Relaxed structures from a DFT study of As substituting for Si at the coincidence interface of tetragonal MoSi2(110) with O-terminated α-quartz SiO2(0001)

They can include metastable forms and reference structures, such as a clean host or a free molecule. Learned potentials proposed many of the starting structures, and made any amorphous part.

A slab (AsMo47O84Si128, net moment 1.7 μB), relaxed in r2SCAN with the first 48 atoms held:
260
Lattice="13.5521 0 0 6.7438 11.755 0 0 0 35.76" pbc="T T F"
Si 11.735 5.017 15.068
Si 16.52 6.663 15.313
Si 7.005 3.799 15.428
Si 12.997 10.16 15.391
Si 10.858 0.272 15.528
Si 2.146 1.629 15.549
O 11.549 3.495 15.582
Si 7.978 8.313 15.636
O 16.354 5.294 16.173
O 13.618 8.91 16.209
O 2.365 0.235 16.319
O 11.591 6.006 16.345
O 16.378 7.924 16.29
O 7.434 2.557 16.372
O 6.739 5.064 16.422
O 17.234 10.795 16.534
O 12.468 11.173 16.567
O 11.331 1.356 16.683
O 1.94 2.75 16.739
O 8.478 7.139 16.692
O 7.2 9.367 16.652
Si 11.523 3.014 17.177
Si 16.282 5.297 17.862
Si 13.972 9.064 17.891
Si 16.12 10.508 17.946
Si 11.7 5.409 17.984
Si 7.162 2.565 18.054
Si 7.144 5.148 18.103
Si 9.457 6.569 18.131
Si 7.121 10.484 18.069
Si 11.685 10.558 18.084
Mo 9.457 11.721 18.245
Si 2.705 2.8 18.276
Mo 13.926 4.008 18.313
Mo 7.139 7.89 18.349
Mo 16.287 7.909 18.286
Mo 18.447 11.67 18.331
Mo 7.171 0.005 18.384
Mo 4.936 3.928 18.43
Mo 9.439 3.941 18.351
Si 13.987 6.564 18.393
Mo 11.673 7.933 18.424
Si 9.317 1.348 18.528
Si 4.974 1.372 18.454
Si 4.962 6.47 18.463
Si 9.544 9.224 18.472
Si 18.451 9.164 18.571
Si 13.327 1.708 18.715
O 4.011 2.944 6.503
O 4.98 1.689 6.686
O 5.43 7.738 6.849
O 13.773 0.627 6.861
O 8.919 5.315 6.885
O 11.01 8.501 6.967
O 15.107 11.371 7.11
O 15.076 5.347 7.19
O 7.623 11.172 7.707
Si 4.431 2.481 7.995
O 8.367 6.208 8.112
O 17.596 9.545 8.064
O 11.449 7.614 8.241
O 15.634 4.366 8.339
Si 5.095 8.265 8.332
Si 9.086 4.78 8.402
O 16.238 9.177 8.431
Si 13.545 0.55 8.459
Si 10.58 8.978 8.453
Si 15.376 10.636 8.485
Si 14.602 5.572 8.724
O 5.467 3.346 8.866
O 3.42 1.701 8.967
O 8.161 3.589 8.964
O 9.077 8.897 8.963
O 12.121 0.216 9.082
O 10.516 4.705 9.109
O 6.398 8.838 9.105
O 13.122 5.209 9.181
O 11.349 10.199 9.178
O 4.348 7.211 9.313
O 14.046 10.125 9.273
O 14.309 1.581 9.432
O 16.228 11.614 9.477
O 15.197 6.771 9.616
Si 6.766 3.547 9.794
Si 7.783 8.753 9.907
Si 11.769 5.089 10.046
Si 2.24 1.771 10.059
Si 12.687 10.22 10.107
Si 10.924 0.047 10.151
Si 16.658 7.014 10.31
O 6.628 4.955 10.574
O 7.831 7.357 10.725
O 6.848 2.321 10.838
O 2.301 3.206 10.781
O 11.476 6.477 10.831
O 10.849 1.414 11.004
O 7.866 9.993 10.953
O 12.665 11.577 10.995
O 2.449 0.573 11.135
O 11.971 3.872 11.101
O 3.409 5.646 11.134
O 12.574 8.932 11.082
O 17.997 10.535 11.124
O 16.548 8.271 11.335
Si 7.287 6.073 11.528
Si 6.496 1.089 11.807
Si 2.719 4.364 11.816
Si 12.037 7.619 11.832
Si 11.323 2.637 11.919
Si 8.499 11.104 11.93
Si 17.295 9.471 12.122
O 8.594 5.431 12.247
O 14.876 4.827 12.495
O 7.879 0.686 12.565
O 6.132 6.504 12.573
O 13.29 7.016 12.647
O 10.002 3.187 12.688
O 10.801 8.07 12.796
O 7.252 11.66 12.805
O 5.359 1.566 12.869
O 12.453 2.074 12.942
O 3.794 3.761 12.851
O 9.651 10.47 12.883
O 16.196 10.283 13.002
O 18.442 8.82 13.08
Si 9.337 4.508 13.335
Si 14.185 5.939 13.437
Si 15.328 11.481 13.645
Si 13.248 0.926 13.745
Si 4.566 2.672 13.743
Si 5.538 7.474 13.714
Si 10.365 9.306 13.743
O 10.548 5.352 14.018
O 15.357 6.733 14.196
O 8.23 4.088 14.431
O 13.205 5.149 14.445
O 11.714 9.811 14.478
O 14.146 10.862 14.539
O 12.171 0.049 14.614
O 9.58 0.608 14.608
O 4.424 6.691 14.581
O 6.829 7.839 14.638
O 14.324 1.654 14.71
O 3.458 1.942 14.67
O 5.636 3.469 14.654
O 9.278 8.841 14.87
Mo 1.566 1.972 20.506
Si 8.338 3.291 20.511
Si 12.813 3.395 20.531
Si 6.066 4.568 20.54
Si 10.571 4.591 20.46
Si 15.076 4.617 20.503
Si 10.585 7.222 20.544
Si 15.121 7.237 20.523
Si 8.28 8.502 20.548
Si 12.828 8.548 20.521
Si 8.317 11.126 20.505
Si 12.836 11.111 20.516
Si 17.314 11.126 20.495
Si 8.298 0.642 20.619
Si 3.796 0.652 20.559
Mo 6.053 1.975 20.628
Mo 10.599 1.962 20.604
Si 3.814 3.317 20.572
Mo 3.803 5.922 20.62
Mo 8.318 5.918 20.553
Mo 12.836 5.934 20.571
Si 6.077 7.207 20.586
Si 17.303 8.514 20.625
Mo 6.065 9.82 20.63
Mo 10.553 9.834 20.641
Mo 15.092 9.82 20.623
Si 12.837 0.566 20.678
Mo 2.671 0.042 22.839
Si 4.949 1.332 22.814
Si 9.478 1.344 22.81
Si 13.993 1.354 22.819
Si 2.666 2.638 22.8
Si 7.19 2.63 22.837
Si 11.709 2.646 22.843
Mo 4.929 3.941 22.839
Mo 9.454 3.943 22.813
Mo 13.969 3.943 22.804
Si 7.202 5.253 22.79
Si 11.715 5.261 22.802
Si 16.223 5.255 22.831
Si 4.916 6.55 22.818
Si 9.428 6.548 22.776
Si 13.948 6.562 22.778
Mo 11.702 7.864 22.834
Mo 16.22 7.865 22.849
Si 9.438 9.175 22.821
Si 13.963 9.184 22.804
Si 18.49 9.174 22.836
Si 16.199 10.469 22.816
Mo 7.207 0.029 22.867
Mo 11.724 0.029 22.852
Mo 7.179 7.861 22.858
Si 7.178 10.459 22.87
Si 11.699 10.479 22.85
Si 10.56 4.598 25.049
Si 15.093 7.237 25.016
Si 3.785 0.648 25.081
Si 8.326 0.691 25.134
Si 12.841 0.682 25.065
Mo 1.56 1.989 25.064
Mo 6.054 1.977 25.107
Mo 10.599 2.021 25.11
Si 3.81 3.284 25.134
Si 8.335 3.301 25.069
Si 6.031 4.567 25.063
Si 15.09 4.594 25.084
Mo 3.791 5.887 25.076
Mo 8.315 5.892 25.064
Mo 12.854 5.908 25.08
Si 6.059 7.202 25.14
Si 10.601 7.233 25.056
Si 8.301 8.48 25.127
Si 12.824 8.529 25.107
Si 17.385 8.534 25.087
Mo 6.043 9.809 25.118
Mo 10.553 9.822 25.075
Mo 15.086 9.836 25.099
Si 8.288 11.109 25.126
Si 17.358 11.141 25.086
Si 12.819 3.301 25.187
Si 12.837 11.137 25.156
Mo 11.751 0.113 27.249
Si 13.9 1.53 27.196
Si 7.111 5.155 27.217
Si 9.524 6.583 27.232
Mo 16.29 7.968 27.19
Mo 7.21 0.073 27.346
Si 4.872 1.171 27.328
Si 7.239 2.647 27.283
Mo 9.447 3.996 27.281
Mo 13.993 4.02 27.314
Si 11.673 5.209 27.252
Si 16.249 5.454 27.341
Si 14.03 6.67 27.318
Mo 11.728 7.845 27.258
Si 9.491 9.127 27.349
Si 16.262 10.668 27.274
Mo 9.328 11.706 27.294
Si 9.537 1.433 27.424
Si 2.67 2.449 27.351
Mo 4.911 3.864 27.365
Si 4.912 6.57 27.374
Mo 7.199 7.692 27.359
Si 7.108 10.184 27.412
Si 11.633 10.403 27.37
Si 14.016 9.238 27.461
Mo 11.746 2.68 27.931
Mo 18.268 9.182 28.034
Si 0.367 0.116 29.04
Si 2.645 3.954 29.074
Si 8.325 5.843 29.09
Si 6.012 2.05 29.164
As 12.845 5.833 29.209
Si 15.815 9.424 29.276

A slab (AsMo47O84Si128, net moment 1.7 μB), relaxed in r2SCAN with the first 48 atoms held:
260
Lattice="13.5521 0 0 6.7438 11.755 0 0 0 35.76" pbc="T T F"
Si 11.735 5.017 15.068
Si 16.52 6.663 15.313
Si 7.005 3.799 15.428
Si 12.997 10.16 15.391
Si 10.858 0.272 15.528
Si 2.146 1.629 15.549
O 11.549 3.495 15.582
Si 7.978 8.313 15.636
O 16.354 5.294 16.173
O 13.618 8.91 16.209
O 2.365 0.235 16.319
O 11.591 6.006 16.345
O 16.378 7.924 16.29
O 7.434 2.557 16.372
O 6.739 5.064 16.422
O 17.234 10.795 16.534
O 12.468 11.173 16.567
O 11.331 1.356 16.683
O 1.94 2.75 16.739
O 8.478 7.139 16.692
O 7.2 9.367 16.652
Si 11.523 3.014 17.177
Si 16.282 5.297 17.862
Si 13.972 9.064 17.891
Si 16.12 10.508 17.946
Si 11.7 5.409 17.984
Si 7.162 2.565 18.054
Si 7.144 5.148 18.103
Si 9.457 6.569 18.131
Si 7.121 10.484 18.069
Si 11.685 10.558 18.084
Mo 9.457 11.721 18.245
Si 2.705 2.8 18.276
Mo 13.926 4.008 18.313
Mo 7.139 7.89 18.349
Mo 16.287 7.909 18.286
Mo 18.447 11.67 18.331
Mo 7.171 0.005 18.384
Mo 4.936 3.928 18.43
Mo 9.439 3.941 18.351
Si 13.987 6.564 18.393
Mo 11.673 7.933 18.424
Si 9.317 1.348 18.528
Si 4.974 1.372 18.454
Si 4.962 6.47 18.463
Si 9.544 9.224 18.472
Si 18.451 9.164 18.571
Si 13.327 1.708 18.715
O 4.018 2.942 6.503
O 4.984 1.686 6.689
O 5.433 7.736 6.85
O 13.781 0.623 6.864
O 8.922 5.31 6.887
O 11.013 8.503 6.966
O 15.116 11.375 7.111
O 15.075 5.351 7.189
O 7.632 11.17 7.713
Si 4.434 2.48 7.996
O 8.369 6.204 8.112
O 17.596 9.543 8.064
O 11.453 7.614 8.238
O 15.636 4.368 8.335
Si 5.095 8.263 8.331
Si 9.088 4.777 8.404
O 16.237 9.176 8.429
Si 13.548 0.546 8.462
Si 10.581 8.975 8.453
Si 15.378 10.636 8.485
Si 14.603 5.572 8.724
O 5.469 3.342 8.869
O 3.418 1.703 8.966
O 8.163 3.587 8.967
O 9.079 8.891 8.963
O 12.123 0.21 9.08
O 10.518 4.704 9.112
O 6.398 8.836 9.106
O 13.124 5.208 9.182
O 11.348 10.197 9.181
O 4.348 7.21 9.313
O 14.045 10.125 9.268
O 14.309 1.578 9.437
O 16.229 11.61 9.482
O 15.198 6.77 9.617
Si 6.768 3.549 9.797
Si 7.784 8.755 9.907
Si 11.771 5.092 10.047
Si 2.241 1.773 10.06
Si 12.689 10.222 10.106
Si 10.926 0.047 10.151
Si 16.659 7.015 10.311
O 6.63 4.961 10.569
O 7.83 7.365 10.734
O 6.848 2.329 10.848
O 2.299 3.211 10.777
O 11.478 6.483 10.826
O 7.868 10.002 10.945
O 10.855 1.419 10.998
O 12.667 11.584 10.987
O 2.453 0.579 11.14
O 11.972 3.879 11.107
O 3.41 5.648 11.138
O 12.58 8.938 11.087
O 17.999 10.539 11.129
O 16.55 8.274 11.333
Si 7.287 6.075 11.529
Si 6.498 1.09 11.808
Si 2.72 4.364 11.816
Si 12.04 7.621 11.831
Si 11.323 2.639 11.919
Si 8.5 11.107 11.929
Si 17.297 9.471 12.123
O 8.594 5.43 12.246
O 14.879 4.824 12.5
O 7.881 0.682 12.563
O 6.132 6.5 12.575
O 13.292 7.013 12.643
O 10 3.185 12.687
O 3.798 3.755 12.845
O 10.804 8.07 12.796
O 7.25 11.662 12.802
O 5.361 1.559 12.874
O 12.45 2.075 12.944
O 9.649 10.469 12.883
O 16.196 10.28 13.005
O 18.443 8.819 13.081
Si 9.336 4.508 13.334
Si 14.186 5.938 13.437
Si 15.329 11.48 13.646
Si 13.248 0.926 13.744
Si 4.568 2.669 13.743
Si 5.538 7.472 13.715
Si 10.365 9.305 13.742
O 10.549 5.351 14.017
O 15.357 6.735 14.196
O 8.23 4.088 14.431
O 13.206 5.151 14.447
O 11.713 9.812 14.478
O 14.146 10.862 14.54
O 12.171 0.048 14.615
O 9.581 0.608 14.608
O 4.425 6.691 14.582
O 6.829 7.838 14.638
O 14.325 1.653 14.709
O 3.458 1.942 14.671
O 5.636 3.469 14.654
O 9.279 8.839 14.869
Mo 1.566 1.971 20.507
Si 8.338 3.291 20.513
Si 12.811 3.396 20.528
Si 6.067 4.567 20.54
Si 10.571 4.592 20.46
Si 15.077 4.618 20.497
Si 10.584 7.222 20.542
Si 15.122 7.238 20.525
Si 8.279 8.502 20.545
Si 12.829 8.548 20.52
Si 8.316 11.127 20.503
Si 12.837 11.111 20.513
Si 17.314 11.126 20.497
Si 8.298 0.643 20.621
Si 3.797 0.654 20.557
Mo 6.055 1.974 20.629
Mo 10.597 1.962 20.609
Si 3.816 3.317 20.571
Mo 3.803 5.922 20.619
Mo 8.319 5.917 20.554
Mo 12.838 5.934 20.572
Si 6.077 7.207 20.585
Si 17.303 8.514 20.63
Mo 6.062 9.82 20.632
Mo 10.553 9.836 20.639
Mo 15.094 9.822 20.626
Si 12.835 0.567 20.679
Mo 2.672 0.043 22.839
Si 4.951 1.333 22.812
Si 9.48 1.343 22.824
Si 13.992 1.35 22.821
Si 2.666 2.64 22.795
Si 7.192 2.631 22.839
Si 11.706 2.645 22.839
Mo 4.931 3.942 22.836
Mo 9.457 3.941 22.819
Mo 13.967 3.94 22.798
Si 7.202 5.255 22.794
Si 11.712 5.264 22.803
Si 16.224 5.258 22.825
Si 9.427 6.546 22.775
Si 4.915 6.551 22.814
Si 13.952 6.567 22.776
Mo 11.7 7.867 22.828
Si 9.44 9.175 22.814
Si 13.965 9.181 22.803
Si 18.486 9.174 22.848
Si 11.7 10.48 22.847
Si 16.201 10.466 22.818
Mo 7.209 0.029 22.874
Mo 11.725 0.032 22.863
Mo 7.179 7.864 22.853
Mo 16.219 7.865 22.861
Si 7.177 10.46 22.859
Si 15.103 4.608 25.044
Si 3.795 0.653 25.077
Si 8.319 0.685 25.129
Si 12.832 0.677 25.096
Mo 1.562 1.984 25.064
Mo 6.055 1.98 25.107
Mo 10.589 2.001 25.136
Si 3.811 3.289 25.127
Si 8.335 3.303 25.077
Si 12.822 3.295 25.129
Si 6.033 4.572 25.066
Si 10.559 4.589 25.06
Mo 3.787 5.893 25.067
Mo 8.313 5.896 25.065
Mo 12.855 5.902 25.064
Si 6.046 7.199 25.119
Si 10.589 7.228 25.053
Si 15.09 7.231 25.068
Si 8.307 8.486 25.104
Si 12.821 8.517 25.087
Si 17.373 8.526 25.132
Mo 6.036 9.809 25.133
Mo 10.557 9.823 25.074
Mo 15.086 9.828 25.107
Si 8.298 11.115 25.114
Si 17.362 11.14 25.1
Si 12.838 11.139 25.157
Si 13.885 1.501 27.196
Mo 13.995 3.992 27.243
Si 7.09 5.206 27.239
Si 11.644 5.301 27.217
Mo 11.708 7.861 27.228
Mo 11.793 0.011 27.32
Si 4.89 1.187 27.341
Si 2.672 2.456 27.345
Si 7.188 2.724 27.274
Mo 4.902 3.884 27.346
Mo 9.44 4.034 27.278
Si 16.215 5.451 27.328
Si 9.479 6.618 27.282
Mo 7.154 7.744 27.297
Mo 16.243 7.969 27.265
Si 16.247 10.599 27.266
Mo 9.345 11.717 27.293
Mo 7.231 0.069 27.353
Si 4.884 6.542 27.384
Si 13.912 6.577 27.446
Si 9.496 9.135 27.352
Si 13.921 9.237 27.372
Si 7.199 10.215 27.383
Si 11.639 10.428 27.369
As 9.68 1.477 27.638
Mo 18.413 9.169 27.759
Mo 11.849 2.914 28.064
Si 0.437 0.104 29.05
Si 2.651 3.956 29.067
Si 8.344 5.765 29.13
Si 6.047 2.049 29.172
Si 15.504 9.485 29.232
Si 12.854 5.09 29.289

A slab (AsMo47O84Si128, net moment 2.4 μB), relaxed in r2SCAN with the first 48 atoms held:
260
Lattice="13.5521 0 0 6.7438 11.755 0 0 0 35.76" pbc="T T F"
Si 11.735 5.017 15.068
Si 16.52 6.663 15.313
Si 7.005 3.799 15.428
Si 12.997 10.16 15.391
Si 10.858 0.272 15.528
Si 2.146 1.629 15.549
O 11.549 3.495 15.582
Si 7.978 8.313 15.636
O 16.354 5.294 16.173
O 13.618 8.91 16.209
O 2.365 0.235 16.319
O 11.591 6.006 16.345
O 16.378 7.924 16.29
O 7.434 2.557 16.372
O 6.739 5.064 16.422
O 17.234 10.795 16.534
O 12.468 11.173 16.567
O 11.331 1.356 16.683
O 1.94 2.75 16.739
O 8.478 7.139 16.692
O 7.2 9.367 16.652
Si 11.523 3.014 17.177
Si 16.282 5.297 17.862
Si 13.972 9.064 17.891
Si 16.12 10.508 17.946
Si 11.7 5.409 17.984
Si 7.162 2.565 18.054
Si 7.144 5.148 18.103
Si 9.457 6.569 18.131
Si 7.121 10.484 18.069
Si 11.685 10.558 18.084
Mo 9.457 11.721 18.245
Si 2.705 2.8 18.276
Mo 13.926 4.008 18.313
Mo 7.139 7.89 18.349
Mo 16.287 7.909 18.286
Mo 18.447 11.67 18.331
Mo 7.171 0.005 18.384
Mo 4.936 3.928 18.43
Mo 9.439 3.941 18.351
Si 13.987 6.564 18.393
Mo 11.673 7.933 18.424
Si 9.317 1.348 18.528
Si 4.974 1.372 18.454
Si 4.962 6.47 18.463
Si 9.544 9.224 18.472
Si 18.451 9.164 18.571
Si 13.327 1.708 18.715
O 4.022 2.942 6.503
O 4.988 1.685 6.692
O 13.777 0.628 6.864
O 8.921 5.31 6.887
O 5.433 7.739 6.851
O 11.011 8.507 6.967
O 15.122 11.38 7.111
O 15.071 5.354 7.187
O 7.624 11.171 7.711
Si 4.431 2.478 7.997
O 8.364 6.202 8.112
O 17.592 9.543 8.065
O 11.447 7.614 8.237
O 15.63 4.368 8.332
Si 5.091 8.264 8.332
Si 9.084 4.775 8.404
O 16.232 9.175 8.427
Si 13.542 0.547 8.462
Si 10.575 8.975 8.453
Si 15.375 10.636 8.485
Si 14.599 5.573 8.723
O 5.462 3.341 8.876
O 3.41 1.7 8.961
O 8.157 3.583 8.964
O 9.071 8.891 8.957
O 12.115 0.211 9.077
O 10.512 4.701 9.115
O 6.392 8.838 9.111
O 13.118 5.208 9.179
O 11.34 10.194 9.188
O 4.343 7.207 9.31
O 14.037 10.126 9.259
O 14.303 1.575 9.44
O 16.223 11.607 9.488
O 15.194 6.769 9.619
Si 6.765 3.546 9.798
Si 7.78 8.754 9.907
Si 11.767 5.091 10.047
Si 2.237 1.771 10.059
Si 12.686 10.219 10.106
Si 10.922 0.046 10.153
Si 16.656 7.013 10.31
O 6.631 4.959 10.57
O 7.828 7.363 10.733
O 6.847 2.327 10.849
O 2.297 3.21 10.775
O 11.476 6.482 10.826
O 7.869 10 10.947
O 10.853 1.418 10.999
O 12.667 11.581 10.988
O 2.452 0.578 11.139
O 11.971 3.878 11.106
O 3.407 5.647 11.137
O 12.584 8.935 11.087
O 17.999 10.539 11.13
O 16.55 8.273 11.331
Si 7.287 6.073 11.529
Si 6.499 1.087 11.809
Si 2.721 4.361 11.815
Si 12.041 7.619 11.83
Si 11.323 2.638 11.919
Si 8.5 11.106 11.929
Si 17.297 9.47 12.123
O 8.595 5.431 12.246
O 14.882 4.819 12.505
O 7.884 0.68 12.561
O 6.132 6.497 12.577
O 13.293 7.007 12.64
O 10 3.185 12.687
O 3.803 3.75 12.839
O 10.806 8.07 12.796
O 7.252 11.662 12.803
O 5.364 1.555 12.878
O 12.451 2.074 12.943
O 9.651 10.469 12.882
O 16.197 10.278 13.006
O 18.444 8.817 13.079
Si 9.337 4.508 13.334
Si 14.188 5.935 13.438
Si 15.329 11.478 13.646
Si 13.248 0.925 13.745
Si 4.569 2.667 13.742
Si 5.539 7.471 13.715
Si 10.365 9.305 13.742
O 10.549 5.351 14.017
O 15.357 6.734 14.196
O 8.23 4.089 14.431
O 13.206 5.15 14.448
O 11.713 9.812 14.478
O 14.146 10.862 14.539
O 12.171 0.048 14.615
O 9.581 0.607 14.607
O 4.425 6.691 14.582
O 6.83 7.837 14.638
O 14.324 1.654 14.71
O 3.457 1.943 14.67
O 5.636 3.469 14.654
O 9.278 8.839 14.868
Mo 1.567 1.97 20.506
Si 8.337 3.29 20.509
Si 12.814 3.395 20.532
Si 6.066 4.568 20.54
Si 10.571 4.592 20.458
Si 15.076 4.617 20.505
Si 10.585 7.223 20.544
Si 15.122 7.237 20.523
Si 8.28 8.503 20.547
Si 12.827 8.548 20.522
Si 8.317 11.126 20.505
Si 12.835 11.111 20.515
Si 17.315 11.126 20.497
Si 8.298 0.643 20.619
Si 3.796 0.652 20.559
Mo 6.053 1.974 20.628
Mo 10.6 1.962 20.603
Si 3.814 3.316 20.573
Mo 3.802 5.922 20.621
Mo 8.318 5.918 20.553
Mo 12.837 5.934 20.569
Si 6.077 7.207 20.587
Si 17.304 8.514 20.625
Mo 6.065 9.82 20.63
Mo 10.552 9.836 20.641
Mo 15.092 9.821 20.624
Si 12.838 0.567 20.679
Mo 2.671 0.042 22.845
Si 4.949 1.331 22.814
Si 9.478 1.342 22.808
Si 13.993 1.354 22.823
Si 2.665 2.638 22.803
Si 7.188 2.629 22.835
Si 11.709 2.645 22.843
Mo 4.93 3.939 22.84
Mo 9.453 3.942 22.81
Mo 13.97 3.94 22.805
Si 7.2 5.253 22.792
Si 11.715 5.261 22.79
Si 16.223 5.253 22.833
Si 4.916 6.549 22.82
Si 9.427 6.548 22.777
Si 13.949 6.562 22.769
Mo 11.701 7.867 22.834
Mo 16.219 7.867 22.85
Si 9.44 9.175 22.822
Si 13.964 9.185 22.804
Si 18.489 9.174 22.837
Si 16.201 10.47 22.816
Mo 7.206 0.029 22.867
Mo 11.723 0.03 22.853
Mo 7.18 7.861 22.858
Si 7.179 10.46 22.87
Si 11.699 10.478 22.852
Si 10.554 4.596 25.028
Si 15.105 7.231 25.018
Si 3.784 0.647 25.083
Si 8.326 0.69 25.134
Si 12.842 0.683 25.077
Mo 1.557 1.998 25.075
Mo 6.054 1.976 25.107
Mo 10.597 2.021 25.114
Si 3.809 3.286 25.138
Si 8.329 3.301 25.061
Si 6.033 4.569 25.07
Si 15.086 4.597 25.095
Mo 3.792 5.883 25.077
Mo 8.316 5.891 25.065
Mo 12.852 5.912 25.062
Si 6.057 7.205 25.132
Si 10.596 7.225 25.06
Si 8.305 8.482 25.125
Si 12.826 8.522 25.098
Si 17.388 8.534 25.099
Mo 6.045 9.815 25.11
Mo 10.561 9.81 25.087
Mo 15.089 9.838 25.099
Si 8.291 11.111 25.125
Si 17.363 11.136 25.091
Si 12.816 3.303 25.191
Si 12.837 11.135 25.156
Si 13.909 1.539 27.217
Si 7.106 5.178 27.243
Si 11.652 5.218 27.174
Mo 16.289 7.939 27.188
Mo 7.203 0.079 27.344
Mo 11.761 0.1 27.258
Si 4.878 1.173 27.327
Si 7.235 2.662 27.275
Mo 9.459 3.997 27.27
Si 9.501 6.596 27.26
Si 14.023 6.668 27.267
Mo 7.181 7.722 27.335
Mo 11.746 7.815 27.291
Si 16.264 10.66 27.297
Mo 9.33 11.703 27.299
Si 9.537 1.423 27.425
Si 2.683 2.442 27.359
Mo 4.92 3.857 27.365
Mo 13.955 4.063 27.354
Si 16.269 5.452 27.37
Si 4.915 6.573 27.37
Si 9.492 9.126 27.369
Si 14.013 9.221 27.403
Si 7.125 10.202 27.385
Si 11.627 10.401 27.385
Mo 11.73 2.695 27.867
Mo 18.314 9.183 28
Si 0.4 0.104 29.039
Si 2.644 3.937 29.084
Si 8.348 5.803 29.115
Si 12.772 5.838 29.128
Si 6.044 2.013 29.166
As 15.808 9.415 29.308
